Calculated properties

Sc7Zr2 (Cmcm)
functional: DFT (r2SCAN)
electronic density of states at the Fermi level N(E$_{F}$): 1.05 per eV per atom

UTeS (Pnma)
functional: DFT (r2SCAN)
electronic density of states at the Fermi level N(E$_{F}$): 0.14 per eV per atom

Ti$_{2}$Ni$_{2}$Ir$_{2}$GaAl (P-4m2)
functional: DFT (r2SCAN)
electronic density of states at the Fermi level N(E$_{F}$): 0.34 per eV per atom

CaCu$_{6}$O$_{8}$ (Fm-3m)
functional: DFT (r2SCAN)
electronic density of states at the Fermi level N(E$_{F}$): 0.16 per eV per atom

Cu$_{4}$AgZn$_{2}$ (Immm)
functional: DFT (r2SCAN)
electronic density of states at the Fermi level N(E$_{F}$): 0.28 per eV per atom

Ba$_{4}$AlP$_{4}$ (P4$_{2}$/nmc)
functional: r2SCAN+rVV10
electronic density of states at the Fermi level N(E$_{F}$): 0.78 per eV per atom

Sc$_{4}$RhAl (F-43m)
functional: DFT (r2SCAN)
electronic density of states at the Fermi level N(E$_{F}$): 0.76 per eV per atom

Ca$_{2}$IrGa (R3m)
functional: r2SCAN+rVV10
electronic density of states at the Fermi level N(E$_{F}$): 0.65 per eV per atom